DFT results

the aqueous cleavage of the Si-Ge bond of SiH2(GeH3)-GeH3 (a cluster model of SiGe) by water (helped by F⁻) (3 further explicit waters, etchant at 1 mol/L, direct path with no adduct) was studied in ωB97M-V/C-PCM//B3LYP-D4 (remark: this method missed its lab check; the change with temperature is unreliable; ωB97M-V's barriers for Ge and SiGe are far above those from measured etch rates), where its log10 of the Eyring rate constant per bond (s⁻¹) at 80 °C and 1 M etchant equals -0.6. Within BEEF-vdW on rev-vdW-DF2 geometries, an ordered monolayer of the phosphonic acid C4H11O3P (R-PO(OH)2 → RPO3H* + H*, R = butyl, H* on a surface anion) on bare (111)-oriented Cu₂O surface (Γ = 4.84 molecules nm⁻², 3/cell) (remark: this kind of calculation missed its lab check; such changes were mostly too negative; a non-stoichiometric surface may be more stable; not every molecule is bonded to the surface; protons moved, so the layer isn't quite the equation's product; includes a rearrangement of the surface) is found to have a work function shift ΔΦ on coating (vacuum-level step, excluding band bending) of -1.16 eV. Within vdW-DF2, SiH3(NMe2) adsorbed on bare NiAl(110) (1.08 intact molecules per nm²) (remark: the same calculation in r2SCAN+rVV10 missed its lab check) is found to have a binding energy to the surface (negative if bound) of -0.27 eV. An O atom (bonded to 1 In, 1 Ga and 2 Zn; 2.87 Å from the defect) at interstitial H (charge -1; as H on metal; nearest metals In at 1.8 Å, In at 2.0 Å, Ga at 2.7 Å, Zn at 2.7 Å and Zn at 3.0 Å) in amorphous InGaZnO₄ was studied in r²SCAN (remark: not checked against measurements; a learned potential made the glass; usually not the lowest form at this charge; includes a lasting rearrangement of the glass; without the cell's charged background, about 0.2 eV higher per unit of positive charge; with the core hole its sign may differ), where its O 1s binding energy shift in the initial-state approximation, relative to the O mean in the pristine film equals -0.05 eV and its initial-state O 1s core-level shift (CLS) from the same atom's binding energy in the pristine structure equals 0.01 eV.